Simulation summary

Ge3Si5 (Cmm2, no. 35), -1.6% uniaxial strain along [010] by GFN1-xTB (tight binding) (remark: without LO-TO splitting) → highest phonon wavenumber at q = 0 (without LO–TO splitting) 435 1/cm
Hg5S3Se2 (R3m) by Stillinger-Weber (force field) (remark: without LO-TO splitting) → highest phonon wavenumber at q = 0 (without LO–TO splitting) 342 1/cm
CdSnO3 (R3m, no. 160) by MACE-MPA-0 (machine-learned potential) (remark: without LO-TO splitting) → highest phonon wavenumber at q = 0 (without LO–TO splitting) 524 1/cm
CoNiCu2 (P4mm, no. 99) by PET-OMat-S (machine-learned potential) (remark: without LO-TO splitting) → highest phonon wavenumber at q = 0 (without LO–TO splitting) 277 1/cm
CdAlS2Cl (P2/m, no. 10) by DFT-LDA (remark: without LO-TO splitting) → highest phonon wavenumber at q = 0 (without LO–TO splitting) 474 1/cm
TiS (P-6m2, no. 187), +2% uniaxial strain along [0001] by PET-OMAD-S (machine-learned potential) (remark: without LO-TO splitting) → highest phonon wavenumber at q = 0 (without LO–TO splitting) 383 1/cm
SnGeSe2, nanosheet, +2% uniaxial strain along a shortest lattice vector by DFT-LDA (remark: without LO-TO splitting) → highest phonon wavenumber at q = 0 (without LO–TO splitting) 227 1/cm
NaCl-type LaSb, +1% biaxial strain in the (001) plane by PET-OMat-S (machine-learned potential) (remark: without LO-TO splitting) → highest phonon wavenumber at q = 0 (without LO–TO splitting) 112 1/cm
GaAl2N3 (Cmc21, no. 36), -1.6% biaxial strain in the (001) plane by GGA-PBEsol (remark: without LO-TO splitting) → highest phonon wavenumber at q = 0 (without LO–TO splitting) 809 1/cm
MgLa6Si (P4/mmm) by PET-OMAD-S (machine-learned potential) (remark: without LO-TO splitting) → highest phonon wavenumber at q = 0 (without LO–TO splitting) 180 1/cm
CoNiSi4 (P4/mmm, no. 123), -1% biaxial strain in the (001) plane by GFN1-xTB (tight binding) (remark: without LO-TO splitting) → highest phonon wavenumber at q = 0 (without LO–TO splitting) 363 1/cm
MoTe2, nanosheet, +1.6% uniaxial strain in its plane, at right angles to a shortest lattice vector by GGA-PBE (remark: without LO-TO splitting) → highest phonon wavenumber at q = 0 (without LO–TO splitting) 285 1/cm
KLaHf2O6 (P4/mmm), at 6 GPa by r2SCAN+D3(BJ)-ATM (remark: without LO-TO splitting) → highest phonon wavenumber at q = 0 (without LO–TO splitting) 827 1/cm
MgSiNSb (P3m1, no. 156), -2% uniaxial strain along [0001] by RPBE (remark: without LO-TO splitting) → highest phonon wavenumber at q = 0 (without LO–TO splitting) 845 1/cm
Sc4AlN5 (R-3m, no. 166) by GGA-PBE (remark: without LO-TO splitting) → highest phonon wavenumber at q = 0 (without LO–TO splitting) 676 1/cm
NaLiNb2Se6 (R32) by SevenNet-0 (machine-learned potential) (remark: without LO-TO splitting) → highest phonon wavenumber at q = 0 (without LO–TO splitting) 252 1/cm